Crystal  Space group  Theory  Remark  Result
Ni<sub>2</sub>In<sub>3</sub>  P-3m1  HSE06  without LO-TO splitting  maximum zone-center phonon frequency (no LO-TO splitting) 201 cm⁻¹
Li3AgSi2O6  P21  SevenNet-0 (machine-learned potential)  -  K<sub>0</sub> 67 GPa
Pb<sub>5</sub>HgSe<sub>4</sub>Te<sub>2</sub>  P-6m2  LDA  -  average volume per atom 34.4 A^3/atom
SnSiSSe3  P3m1  rVV10  -  C<sub>13</sub> 15.70 GPa; C<sub>33</sub> 34.52 GPa; C<sub>44</sub> 9.34 GPa; ν (Hill average) 0.269
CoTeI  Pmmn  OFR2  -  near-Fermi-level density of states (DOS, window half-width ≈ 0.2 eV) 0.406 states/eV per atom
NaRhSe2  R-3m  SCAN  -  average volume per atom 20.1 A^3/atom
NbRh2Sn  I4/mmm  PET-OMat-S (machine-learned potential)  -  average volume per atom 16.5 A^3/atom
PbBi<sub>2</sub>O<sub>4</sub>  R-3m  LDA  -  average volume per atom 18.7 A^3/atom